Calculations on the gas-phase dissociation MoCl4(PMe3)⁺ → MoCl3(PMe3)⁺ + Cl with ωB97M-V//ωB97X-D3(BJ) (remark: not checked against measurements) yield an energy change on dissociation at 0 K of 1.78 eV.
With ωB97M-V//ωB97X-D3(BJ), we obtain for the gas-phase dissociation TaO(OMe)2⁻ → TaO(OMe)⁻ + OCH3 (remark: not checked against measurements) an energy change on dissociation at 0 K of 4.89 eV.
With ωB97M-V//ωB97X-D3(BJ), we obtain for the gas-phase dissociation Cu(acac)(NH3)⁺ → Cu(NH3) + acac⁺ (rearranged) (acac: acetylacetonato) (remark: not checked against measurements; the double hybrid and the other functionals disagree) an energy change on dissociation at 0 K of 5.75 eV.
Calculations on bond cleavage in isolated Mn(OAc)2⁻ giving Mn(OAc)⁻ + OAc with ωB97M-V//ωB97X-D3(BJ) (remark: not checked against measurements; a ground state's spin is unsure) yield an energy change on dissociation at 0 K of 4.29 eV.
Calculations on the gas-phase dissociation Rh(hfac)(cod)⁻ → Rh(hfac)⁻ + cod (cod: 1,5-cyclooctadiene, hfac: hexafluoroacetylacetonato) with ωB97M-V//ωB97X-D3(BJ) (remark: not checked against measurements; spin-contaminated) yield an energy change on dissociation at 0 K of 3.47 eV.
Calculations on the gas-phase dissociation MnBr3⁻ → MnBr2 + Br⁻ with ωB97M-V//ωB97X-D3(BJ) (remark: not checked against measurements) yield an energy change on dissociation at 0 K of 2.60 eV.
Calculations on the gas-phase fragmentation of CoFCl⁺ to F⁺ and neutral CoCl with ωB97M-V//ωB97X-D3(BJ) (remark: not checked against measurements) yield an energy change on dissociation at 0 K of 11.50 eV.
Calculations on the gas-phase fragmentation of MnI(CO)5⁺ to I⁺ and neutral Mn(CO)5 with ωB97M-V//ωB97X-D3(BJ) (remark: not checked against measurements; includes a large, rough spin-orbit shift; the double hybrid and the other functionals disagree) yield an energy change on dissociation at 0 K of 4.53 eV.
Calculations on the gas-phase dissociation TiCl(OMe)⁻ → TiCl⁻ + OCH3 with ωB97M-V//ωB97X-D3(BJ) (remark: not checked against measurements) yield an energy change on dissociation at 0 K of 4.53 eV.
With ωB97M-V//ωB97X-D3(BJ), we obtain for the gas-phase dissociation AgCl(CNMe)⁻ → AgCl + CNMe⁻ (as loosely held pieces) (CNMe: methyl isocyanide) (remark: not checked against measurements) an energy change on dissociation at 0 K of 2.34 eV.
Calculations on the gas-phase dissociation SnF4(PH3)⁺ (in loosely held pieces) → SnF4 + PH3⁺ with ωB97M-V//ωB97X-D3(BJ) (remark: not checked against measurements) yield an energy change on dissociation at 0 K of 0.41 eV.
Calculations on the gas-phase dissociation HfCl(NMe2)2⁻ → HfCl(NMe2)⁻ + NMe2 with ωB97M-V//ωB97X-D3(BJ) (remark: not checked against measurements) yield an energy change on dissociation at 0 K of 3.70 eV.